ZrPdAs in P-62m was studied in r²SCAN, where its states at the Fermi level per eV per atom of its element (Zr 4d) equals 1.43, its states at the Fermi level per eV per atom of its element (Pd 4d) equals 0.29, its states at the Fermi level per eV per atom of its element (As 4s) equals 0.028 and its states at the Fermi level per eV per atom of its element (As 4p) equals 0.084.
Within r²SCAN+U, BaNiTeO6 in P312 is found to have a mean Bader charge (Ba) of 1.71 e, a mean Bader charge (Ni) of 1.57 e, a mean Bader charge (Te) of 3.40 e and a mean Bader charge (O) of -1.11 e.
Within r²SCAN, Ca2NiAu3Ga4 in P-4m2 is found to have a volume of 19.3 Å³/atom.
Within HSE06, EuDyAgS3 in C2/m (remark: 4f levels left out) is found to have a calculated band gap of 1.03 eV.